First-principles data

When an O atom (bonded to 2 Ga and 1 Zn; 2.28 Å from the defect) at an O vacancy with one H 2.0 Å away (charge -1; as H on metal; the missing O was bonded to 3 Ga; the metals nearest to the vacant site are Ga at 1.2 Å, Ga at 1.5 Å, Ga at 2.9 Å, Ga at 3.3 Å and Ga at 3.5 Å) in non-crystalline Ga-Zn oxide of metal composition Ga:Zn = 5:1 is calculated with r²SCAN (remark: not checked against measurements; a learned potential made the glass; metals trap two of the electrons; includes a lasting rearrangement of the glass; without the cell's charged background, about 0.2 eV higher per unit of positive charge; with the core hole its sign may differ), the O 1s BE shift (initial state only) vs. mean O BE of the defect-free film is -0.15 eV and the O 1s binding energy shift in the initial-state approximation, relative to the same atom without the defect is 0.15 eV.
When an O atom (neighbours Zn at 1.99 Å (which has 4 O), In at 2.10 Å (5 O), In at 2.20 Å (5 O), In at 2.38 Å (5 O); 3.97 Å from the defect) at an O vacancy (charge +2; the missing O was bonded to 4 In; nearest metals In at 2.2 Å, In at 2.2 Å, In at 2.4 Å, In at 2.4 Å and In at 3.0 Å) in non-crystalline In-Zn oxide of metal composition In:Zn = 5:1 is calculated with r²SCAN (remark: not checked against measurements; a learned potential made the glass; without the cell's charged background, about 0.2 eV higher per unit of positive charge; with the core hole its sign may differ), the O 1s BE shift (initial state only) vs. mean O BE of the defect-free film is 0.75 eV and the O 1s binding energy shift in the initial-state approximation, relative to the same atom without the defect is 0.46 eV.